DFT results

Q: What does r2SCAN + spin-orbit coupling give for KNa2Sn2Cl7 [Imm2]?
A: The spin-orbit-induced spin splitting in the valence band is 11 meV, the α (VB spin splitting) is 0.44 eV Å, the conduction band spin-splitting energy is 130 meV and the k-linear conduction-band spin-splitting coefficient is 1.6 eV Å.

Task: estimate the r2SCAN + spin-orbit coupling result for TlCeF₅ [Immm].
Answer: spin-orbit-induced spin splitting in the valence band 0.00 meV, α (VB spin splitting) 0.00 eV Å, conduction band spin-splitting energy 0.00 meV and k-linear conduction-band spin-splitting coefficient 0.00 eV Å